HSE06 run on Sb3InGa2Se6Te3, sheet (remark: doubtful) finished: VBM depth below vacuum = 4.75 eV
PBE run on molybdenum(IV) sulfide, atomically thin sheet finished: VBM depth below vacuum = 5.97 eV
PBEsol run on 2H-zinc(II) sulfide, (101̄0) surface plane, 13.1 Å film finished: VBM depth below vacuum = 5.97 eV [expt.: ZnS (phase not stated): ionisation energy = 7.5 eV (photothreshold)]
r²SCAN+D3(BJ)-ATM run on ordered Ga₀.₇₅Al₀.₂₅As₀.₅P₀.₅ [Cm], (0 1 0) surface plane, 7.9 Å film finished: VBM depth below vacuum = 5.50 eV
LDA run on wurtzite AlP [P63mc], (11-20) surface, 9.7 Å film finished: VBM depth below vacuum = 5.83 eV
rSCAN run on ordered SnS₁.₅Se₀.₅ [Pmc2₁], atomically thin sheet, 1 layer (remark: doubtful) finished: VBM depth below vacuum = 6.60 eV
r2SCAN run on GeSiN₂O [Cm], (0 1 0) surface plane, 8.9 Å film finished: VBM depth below vacuum = 6.83 eV
PBE0@PBE run on β-germanium(IV) nitride, (0001) surface plane, 4.6 Å film finished: VBM depth below vacuum = 7.29 eV